First-principles data

Formula	Space group	Functional	Remark	Total magnetic moment per atom [μB per atom]
Hf2Nb2O13Sn4	P1	r2SCAN meta-GGA	-	0.0
SrMo6Se5S	Pm	r2SCAN+rVV10	-	0.0
Ge2MoO7	P21/m	r2SCAN+rVV10	-	0.0
F5FeMn	Cmme	r2SCAN+U	-	0.0
Cu5O4Y	P2/c	r2SCAN+rVV10	-	0.0
Al3C6Mn4Mo2Ti3	Cmcm	DFT (PBEsol)	-	0.0
Rb3S4V	I-43m	r2SCAN+rVV10	-	0.0
PbHg2Se2	C2/m	r2SCAN+rVV10	-	0.0
CoHfS3	Pnma	r2SCAN+rVV10	-	0.0
GeO5Ti2	P21/c	r2SCAN+U	-	0.0
CuS4ScZr	Imma	r2SCAN meta-GGA	-	0.0
AuCa2Co4Cu5Ge4O24	P222	HSE06 hybrid DFT	-	0.1
RuVO4	I41md	r2SCAN+U	-	0.2
Cu2NaSe2	I4/mmm	r2SCAN+rVV10	-	0.0
CoFe6Pt	P4/mmm	r2SCAN meta-GGA	-	2.4
TiCrIr2	I4/mmm	DFT (PBEsol)	-	0.0
HfVZn2	Fm-3m	r2SCAN meta-GGA	-	0.0
BaCu2Ti4	P4/mmm	r2SCAN meta-GGA	the magnetic order is undecided	0.0
As2Cs2SV2	Cmmm	r2SCAN+rVV10	-	0.0
Mo3N6W	P21/m	r2SCAN meta-GGA	-	0.0
HfMn8Ti2Zn	Cm	r2SCAN meta-GGA	-	0.0
La2O9Tc3	I23	HSE06 hybrid DFT	-	0.0
FeIn4Si5	Pmm2	r2SCAN meta-GGA	-	0.0
CuFeO8Rh4	F-43m	r2SCAN+U	-	0.4